crystal & case & theory & remark & result \\
\hline
amorphous In-Ga-Zn-O (In:Ga:Zn = 1:3:2) & O atom (bonded to 1 In, 1 Ga and 1 Zn; 3.76 Å from the defect) at an O vacancy (charge +2; the missing O was bonded to 1 In, 2 Ga and 1 Zn; nearest metals In at 2.1 Å, Zn at 2.3 Å, Ga at 2.4 Å, Ga at 2.4 Å and In at 2.8 Å) & r2SCAN meta-GGA & such values missed their lab check; a learned potential made the glass & quadrupole coupling C_Q of ¹⁷O 4.50 MHz; field-gradient asymmetry η 0.40 \\
amorphous In-Ga-Zn oxide (In:Ga:Zn = 2:3:1) & O atom (bonded to 1 In and 3 Ga at 1.91 to 2.18 Å), defect-free, quenched sample 8 & LAK on r2SCAN geometries & such values missed their lab check; a learned potential made the glass & quadrupole coupling C_Q of ¹⁷O -2.75 MHz \\